First-principles data

r²SCAN+rVV10 predicts that a single adatom of Mo on Ta(110) with one quarter of its top-layer sites taken by Ir (remark: the added element's arrangement is assumed) has a distance to the closest Ta atom at the transition state for the easiest surface hop of 2.40 Å, a vertical distance above the clean surface's outermost atom at the saddle of the minimum-barrier hop of 1.87 Å, a Bader charge in the transition state (TS) of the easiest hop of -0.27 e and a magnitude of the adatom's Hirshfeld magnetic moment (spin only) at the easiest hop's transition state of 1.41 μB.